crystal, system, theory, remark, result
unsupported 6-cation-layer Hf₀.₅Zr₀.₅O₂ (110) slab cleaved from the tetragonal P42/nmc phase, "indexed on a 3.6 × 3.6 × 5.2 Å cell, Hf and Zr in alternate planes, with 2 H2O taken up on each face per 26 Å² cell", HSE06 on r2SCAN+rVV10 geometries, the same calculation in r2SCAN+rVV10 missed its lab check; the bare film is only metastable; it may have no barrier to the lower form; only metastable, "energy change from the bare film (per H2O taken up, negative if favorable) -1.588 eV"
freestanding (001)-oriented antipolar Pbca HfO₂ thin film with a thickness of 6 cation layers, "indexed on a 10.0 × 5.2 × 5.0 Å cell, with 2 × (O replaced by 2 F) on each face per 52 Å² cell", PBEsol on r2SCAN+rVV10 geometries, not checked against measurements; the bare film is only metastable, "energy change from the bare film (per O replaced by 2 F, taking up HF and giving off H2O, negative if favorable) -2.415 eV"
"freestanding (0001)-oriented film of wurtzite AlN (P63mc, 6 cation layers thick)", "2×2 cell, with 1 × (F⁻ added on the positive face and H⁺ added on the negative face) per 33 Å² cell, faces named by its polarization as cut", r2SCAN on r2SCAN+rVV10 geometries, "not checked against measurements; the film left that phase as it relaxed, and what it became depends on the search; the bare film is only metastable", "energy change from the bare film (per pair of charges put on the faces, taking up HF, negative if favorable) -9.178 eV"
a free-standing (110) film of 6 cation layers cut from tetragonal (P42/nmc) ZrO2, "indexed on a 3.6 × 3.6 × 5.2 Å cell, with 1 × (O replaced by NH) on each face per 26 Å² cell", r2SCAN+rVV10, not checked against measurements; the bare film is only metastable; it may have no barrier to the lower form; only metastable, "energy change from the bare film (per O replaced by NH, taking up NH3 and giving off H2O, negative if favorable) 0.965 eV"